Calculated properties

dolomite-type MgSn(BO3)2, F substitutional on O (FO) | hybrid DFT (HSE06) (remark: further charges may be stable) | charge-state transition level (-1/+1) referenced to the VBM 4.60 eV | charge-state transition level (-1/+1) under the CBM 1.24 eV
half-Heusler YPdSb, Sb vacancy (VSb) | r²SCAN with HSE06 band edges | charge-state transition level (0/+1) referenced to the VBM 0.21 eV | charge-state transition level (0/+1) under the CBM 0.23 eV
4H-SiC in P63mc, W on Si's site, site 2a at 0 0 0 | r²SCAN with HSE06 band edges | charge-state transition level (0/+1) referenced to the VBM 1.80 eV | charge-state transition level (0/+1) under the CBM 1.34 eV; vs expt.: SiC (4H, P63mc): defect level below the conduction band 1.45 eV (for W, deep donor (+/0), approximate optical photoionization threshold, photo-induced absorption threshold)
lanthanum disilicate (La2Si2O7) in P1, No. 1, P substitutional on Si (PSi), site at 0.46 0.87 0.05, multiplicity 1, Wyckoff letter a | hybrid DFT (HSE06) | charge-state transition level (-1/+1) referenced to the VBM 4.95 eV | charge-state transition level (-1/+1) under the CBM 1.21 eV
Ba2Ca(BO3)2 in C2/m, O vacancy, site 8j at 0.02 0.28 0.27 | DD-RSH-CAM | charge-state transition level (+1/+2) referenced to the VBM 4.17 eV | charge-state transition level (+1/+2) under the CBM 3.64 eV | charge-state transition level (0/+1) referenced to the VBM 4.84 eV | charge-state transition level (0/+1) under the CBM 2.98 eV | charge-state transition level (-1/0) referenced to the VBM 7.00 eV | charge-state transition level (-1/0) under the CBM 0.82 eV
gallium nitride (GaN), Li-vacancy pair (LiGa–VN) | DFT (r2SCAN) | charge-state transition level (-1/+1) referenced to the VBM 0.69 eV
La3AgSiS7 in P63, Ag vacancy | DD-RSH-CAM | charge-state transition level (+1/+2) referenced to the VBM 0.15 eV | charge-state transition level (+1/+2) under the CBM 2.94 eV | charge-state transition level (0/+1) referenced to the VBM 0.61 eV | charge-state transition level (0/+1) under the CBM 2.48 eV | charge-state transition level (-1/0) referenced to the VBM 0.94 eV | charge-state transition level (-1/0) under the CBM 2.15 eV
wurtzite-stannite copper zinc germanium sulfide, interstitial H (H_{i}) | r²SCAN with HSE06 band edges | charge-state transition level (-1/+1) referenced to the VBM 1.08 eV | charge-state transition level (-1/+1) under the CBM 0.69 eV
beta-K2CO3 in C2/c, interstitial K | hybrid DFT (HSE06) (remark: further charges may be stable) | charge-state transition level (0/+1) referenced to the VBM 5.08 eV | charge-state transition level (0/+1) under the CBM 0.71 eV
Cu6TaNbSe8 in F-43m, Ni on Nb's site | DD-RSH-CAM | charge-state transition level (-1/0) referenced to the VBM 0.88 eV | charge-state transition level (-1/0) under the CBM 1.86 eV | charge-state transition level (-2/-1) referenced to the VBM 1.93 eV | charge-state transition level (-2/-1) under the CBM 0.80 eV | charge-state transition level (-3/-2) referenced to the VBM 2.67 eV | charge-state transition level (-3/-2) under the CBM 0.06 eV
barium phosphide (BaP3) in C2/m, No. 12, Ge substitutional on P (GeP), 4i Wyckoff site with reduced coordinates (0.41, 0, 0.02) | r²SCAN+rVV10 with HSE06 band edges | charge-state transition level (0/+1) referenced to the VBM 0.17 eV | charge-state transition level (0/+1) under the CBM 0.99 eV | charge-state transition level (-1/0) referenced to the VBM 0.48 eV | charge-state transition level (-1/0) under the CBM 0.69 eV
vanadium pentoxide (V2O5) in Cmcm, No. 63, Cl substitutional on O (Cl_{O}), on the 8f position with (x, y, z) = (0, 0.04, 0.12) | r²SCAN+rVV10 with HSE06 band edges | charge-state transition level (0/+1) referenced to the VBM 2.70 eV | charge-state transition level (0/+1) under the CBM 1.00 eV